Computed values

rev-vdW-DF2 gives Ta((CH3)3CN)N adsorbed on N-terminated ε-TaN(10-11) a shortest bond from adsorbate Ta to surface N of 2.03 Å, a shortest bond from adsorbate Ta to surface Ta of 2.69 Å, a shortest bond from adsorbate N to surface Ta of 2.02 Å, a longest C-C bond length within the adsorbate of 1.55 Å, a Ta-C bond length within the adsorbate of 2.66 Å and a longest Ta-N bond length within the adsorbate of 2.04 Å.